Computed values

compound & space group & functional & E$_{onset}$ (direct absorption, α = 1/μm) [eV] & calculated E$_{onset}$ − E$_{g}$ [eV] & E$_{onset}$ (direct absorption, α = 10/μm) [eV] & α at 589 nm (direct transitions only) [per μm] & ideal solar cell efficiency for a 0.5 μm thick absorber with direct absorption only [%] \\
\hline
ordered Cs$_{0.5}$Li$_{0.5}$AcS$_{2}$ & Cmcm & r2SCAN+rVV10 shifted to the HSE06 gap & 3.57 & 0.51 & 4.25 & 0.00 & 1.1 \\
Rb$_{2}$AuI & R$\bar{3}$m & r2SCAN+rVV10 shifted to the HSE06 gap & 3.54 & 0.05 & 3.68 & 0.00 & 1.1 \\
CsHgInF$_{6}$ & Imma & r2SCAN shifted to the HSE06 gap & 5.22 & 1.26 & 6.11 & 0.00 & 0.0 \\
K5InO4 & Pmmn & r2SCAN shifted to the HSE06 gap & 3.46 & 0.22 & 3.94 & 0.00 & 1.4 \\
lithium gadolinium borate & P2$_{1}$/c & r2SCAN shifted to the HSE06 gap & 6.67 & 0.22 & 8.28 & 0.00 & 0.0 \\
Rb$_{2}$HfBr$_{4}$Cl$_{2}$ & C2/m & r2SCAN+rVV10 shifted to the HSE06 gap & 4.60 & 0.24 & 4.74 & 0.00 & 0.0 \\
Li$_{4}$(OH)$_{3}$Br & P2$_{1}$/m & r2SCAN shifted to the HSE06 gap & 6.23 & 0.03 & 6.97 & 0.00 & 0.0 \\
C18H14F4I2N4 & C2/m & r2SCAN+rVV10 shifted to the HSE06 gap & 4.27 & 0.62 & 4.60 & 0.00 & 0.1 \\
Cs$_{2}$MnSnS$_{4}$ & Fddd & r2SCAN+rVV10 shifted to the HSE06 gap & 3.28 & 0.11 & 4.71 & 0.00 & 2.2 \\
C$_{16}$H$_{14}$Cl$_{2}$Mo$_{2}$N$_{6}$O$_{5}$ & P$\bar{1}$ & r2SCAN+rVV10 shifted to the HSE06 gap & 3.07 & 0.10 & 3.99 & 0.00 & 3.5 \\
YScW2N6 & C2/c & r2SCAN shifted to the HSE06 gap & 3.06 & 0.10 & 3.34 & 0.00 & 3.7 \\
MgZrMo3O12 & Pna21 & r2SCAN shifted to the HSE06 gap & 5.03 & 0.06 & 5.37 & 0.00 & 0.0 \\